Computed values

Compound; Case; Functional; Remark; Reaction enthalpy at 298 K [eV]
reaction NiCp2(g) + SiH3CH3(g) → NiSi(s) + 5/3 CpH(g) + 2/3 CH2CHCCH(g) + 5/3 H2(g); -; ωB97M-V with measured sublimation enthalpies and rev-vdW-DF2's formation energy of the solid; this method missed its lab check; 0.31
reaction 3 MoH2Cp2(g) + SiCl4(g) + 14 H2(g) → Mo3Si(s) + 15 C2H4(g) + 4 HCl(g); -; ωB97M-V with measured sublimation enthalpies and rev-vdW-DF2's formation energy of the solid; this method missed its lab check; 0.28
reaction 3 Rh(Me-amd)(CO)2(g) + 2 Si2H6(g) → Rh3Si4(s) + 3 CH3NCCH2(g) + 3 HCN(g) + 6 CO(g) + 21/2 H2(g); Me-amd: N,N'-dimethylacetamidinate; ωB97M-V with measured sublimation enthalpies and rev-vdW-DF2's formation energy of the solid; this method missed its lab check; 3.15
reaction Rh(CH2CHCH2)3(g) + AlH(CH3)2(g) → RhAl(s) + 11/3 CH3CHCH2(g); -; CCSD(T) with measured sublimation enthalpies and rev-vdW-DF2's formation energy of the solid; -; -4.00
reaction Cu(hfac)(cod)(g) + 2 Al(CH3)3(g) → CuAl(s) + Al(hfac)(CH3)2(g) + 1/2 cod(g) + 1/2 cyclo[CHCHCHCHCHCHCHCH](g) + 1/2 C2H4(g) + 3 CH4(g); cod: 1,5-cyclooctadiene, hfac: hexafluoroacetylacetonate; ωB97M(2) with measured sublimation enthalpies and rev-vdW-DF2's formation energy of the solid; the same calculation in ωB97M-V missed its lab check; -2.16
the reaction 1/3 [CuCl]3(g) + 1/2 chd(g) → Cu(s) + 1/2 C6H6(g) + HCl(g); chd: 1,3-cyclohexadiene; ωB97M-V with measured sublimation enthalpies; this method missed its lab check; -0.17
reaction Ru(chd)(CO)3(g) + 3 H2O(g) → Ru(s) + C6H6(g) + 3 CO2(g) + 4 H2(g); chd: 1,3-cyclohexadiene; CCSD(T) with measured sublimation enthalpies; -; 0.50
reaction 2 NiCp2(g) + 3 Al(C2H5)3(g) → Ni2Al3(s) + 4 CpH(g) + 9 C2H4(g) + 5/2 H2(g); -; ωB97M-V with measured sublimation enthalpies and rev-vdW-DF2's formation energy of the solid; this method missed its lab check; 2.97
reaction Ti(N(CH3)2)3Cp(g) + 33/8 SiH2Cl2(g) → TiSi(s) + 2 SiHCl3(g) + 3 CH3NCH2(g) + 9/8 SiCl2(g) + 5/2 C2H4(g) + 17/8 H2(g); -; CCSD(T) with measured sublimation enthalpies and rev-vdW-DF2's formation energy of the solid; -; 5.32
overall reaction Mo(CO)₆(g) + 3 H₂O(g) → Mo(s) + 3 CO₂(g) + 3 CO(g) + 3 H₂(g); -; CCSD(T) with measured sublimation enthalpies; -; 1.49
reaction MoCl5(g) + 13 SiHCl3(g) → MoSi2(s) + 11 SiCl4(g) + 13/2 H2(g); -; ωB97M(2) with measured sublimation enthalpies and rev-vdW-DF2's formation energy of the solid; the same calculation in ωB97M-V missed its lab check; -5.90
reaction Rh(cod)Cp(g) + 5/4 CH3OH(g) → Rh(s) + 13/8 cod(g) + 5/4 HCHO(g); cod: 1,5-cyclooctadiene; ωB97M-V with measured sublimation enthalpies; this method missed its lab check; 0.28